First-principles data

## SiGe:Zn (F-43m, N_Zn = 7.3×10²⁰ cm⁻³, 3.12% of Ge sites), ordered alloy, periodically repeated neutral dopants, lattice constants fixed at the undoped r2SCAN values
DFT-r2SCAN results
remark: the same calculation in HSE06 missed its lab check
change in conductivity effective mass on including SOC (pristine host, rigid-band model, same hole density): 5 %

## InAlP2 in the P-4m2 structure with 6.25% substitution of Al by Cd (6.8×10²⁰ cm⁻³), ordered alloy, periodically repeated neutral dopants, lattice constants fixed at the undoped r2SCAN values
DFT-r2SCAN results
remark: the same calculation in HSE06 missed its lab check
change in conductivity effective mass on including SOC (pristine host, rigid-band model, same hole density): 3 %